Computed values

DFT (PBEsol) predicts that Ir4NbMg3 (No. 65) has a computed band gap of 0.0 eV.

GAM gives In2AlN2P (P3m1) a computed band gap of 0.0 eV.

TASK gives Cs2BaCd2S4 (C2/m) a computed band gap of 3.4 eV.

M06-HF predicts that Al2PSb (Fdd2) (I-4 order) has a computed band gap of 5.6 eV.

evGW0@r2SCAN gives NaSnCl3 (P1) (on the lattice of AgSnCl3) a computed band gap of 5.1 eV.

r2SCAN+D3(BJ) predicts that Nb2TaSe6H3 (No. 9) has a computed band gap of 1.6 eV.

TM predicts that TaN (No. 189) has a computed band gap of 0.0 eV. Experimentally, TaN (P-62m) has a band gap of 0 eV (ε, hexagonal, a metal, no gap).

DFT (r2SCAN) gives Ga2Al2S5Se (No. 5) (+1.5% biaxial strain in the (001) plane) a computed band gap of 1.5 eV.

HSE06+D3 predicts that C6H10Cl4N4Sn (No. 2) has a computed band gap of 2.5 eV.

MS1 predicts that Bi4SSeTe4 (No. 8) has a computed band gap of 0.7 eV.

r2SCAN+D3(BJ) gives InAl4P4As (I-4) a computed band gap of 2.0 eV.

hybrid DFT (HSE06) gives Ba2SnIn (Cm) a computed band gap of 0.0 eV.

DD-r2SCANH gives Sr2TeCl2 (No. 164) a computed band gap of 4.7 eV.

WC predicts that γ''-Ni3Nb (No. 139) (+0.75% biaxial strain in the (001) plane) has a computed band gap of 0.0 eV.

hybrid DFT (HSE06) gives In2CaS4 (No. 97) a computed band gap of 3.1 eV. In the lab, In2CaS4 (Fd-3m) shows an optical gap of 2.03 eV (powder, direct, hydrothermal microspheres, UV-Vis DRS Tauc plot).

GW (G0W0 from LDA) gives AlSrGeH (No. 156) a computed band gap of 1.1 eV.

r2SCANh predicts that HgMg7S6Se2 (P3m1) has a computed band gap of 2.4 eV.

hybrid DFT (HSE06) predicts that Co4AsP3Se4 (No. 8) (on the lattice of Co4AsP3S4) (remark: doubtful) has a computed band gap of 0.6 eV.

hybrid DFT (HSE06) predicts that 8H-SiC (+5.4% shear strain between [11-20] and [1-100]) has a computed band gap of 2.2 eV. As measured, unstrained SiC (8H, P63mc) has a band gap of 2.86 eV (indirect, exciton gap).

LDA (VWN) predicts that Ga2PtLa (No. 65) (-4.5% biaxial strain in the (010) plane) has a computed band gap of 0.0 eV.

hybrid DFT (HSE06) predicts that NbLu2YO7 (No. 63) (on the lattice of LaLu2NbO7) has a computed band gap of 4.2 eV.

hybrid DFT (HSE06) predicts that stannite HgCu2GeS4 (No. 121) has a computed band gap of 1.2 eV. When HgCu2GeS4 (high-temperature orthorhombic, Pmn21) is measured, the band gap is 1.6 eV.

DD-RSH-CAM gives ZnRb2H4 (No. 139) a computed band gap of 3.6 eV.

r2SCAN+D3(BJ) predicts that C5H11NO5 (Cc) has a computed band gap of 5.7 eV.